First-principles data

Calculations on adsorbed CHCHCH on Ir(100) with r2SCAN+rVV10//rev-vdW-DF2 (remark: the same calculation in rev-vdW-DF2 missed its lab check) yield an E_form using CH4 gas and H2 gas as references of 1.72 eV.